BaPtGa<sub>2</sub> [R-3m, rhombohedral] / HISS+SOC / computed E<sub>g</sub>: 0.00 eV
Ba2Au4Ga3Sb [P-4m2], Sn substituting for Sb, 1 in 4 / DFT (PBEsol) / substitution energy: -0.11 eV
WMo<sub>3</sub>S<sub>6</sub>Te<sub>2</sub> [Pm, monoclinic], neutral S monovacancy (VS) (site 2 of 6), 24-atom cell / GW (G₀W₀@r2SCAN) / computed largest spacing between adjacent energy levels near the Fermi level: 0.799 eV / computed ε(lowest unoccupied) − ε(highest occupied): 0.799 eV
MnPd<sub>6</sub>Bi [P4/mmm, tetragonal], Ni-on-Pd substitution (NiPd) (next to 2 Bi, 2 Mn and 8 Pd), 1 in 24 / HSEsol / near-Fermi-level density of states (DOS, window half-width ≈ 0.4 eV): 0.371 states/eV per atom / spin polarization near the Fermi level: -7.26 % / total spin moment m<sub>s</sub> of the cell: 20.33 μ_B / maximum local spin moment: 4.491 μ_B
Ti<sub>2</sub>GaN [R3m, rhombohedral] / HISS / computed E<sub>g</sub>: 0.00 eV
Zr<sub>6</sub>RhAl<sub>2</sub> [P-62m, hexagonal] / r2SCAN meta-GGA / unit cell dimension a: 8.001 Å / c lattice constant: 3.359 Å
CsRbAuCl (11-20) [R3m, rhombohedral], 7.2 Å film / r2SCAN+D3(BJ) / surface energy γ: 0.28 J/m²
Tl<sub>2</sub>Cu<sub>2</sub>GeTe<sub>4</sub> [Fmm2, orthorhombic], neutral Ge on the Tl site (GeTl), 36-atom cell, from the pure elements / r2SCAN+SOC (remark: doubtful: it includes the strain energy of another functional's geometry) / defect formation enthalpy ΔH<sub>f</sub>: 1.40 eV
WRu<sub>2</sub>Si [P4/mmm, tetragonal] / r2SCAN+SOC / near-Fermi-level density of states (DOS, window half-width ≈ 0.2 eV): 0.511 states/eV per atom / mean Fermi velocity ⟨v<sub>F</sub>⟩: 5.633 10⁵ m/s
MgS [F-43m, cubic], neutral interstitial S (S<sub>i</sub>), 54-atom cell / r2SCAN meta-GGA / maximum host-atom displacement: 1.069 Å
1T-TiSe<sub>2</sub>, Hf-on-Ti substitution (HfTi), 11.1% Hf / DFT-LDA / near-Fermi-level density of states (DOS, window half-width ≈ 0.4 eV): 0.358 states/eV per atom
SnSSe, Bi-on-S substitution (BiS) in a sheet, 1 in 12 / r2SCAN+rVV10 / total spin moment m<sub>s</sub> of the cell: 1 μ_B / maximum local spin moment: 0.336 μ_B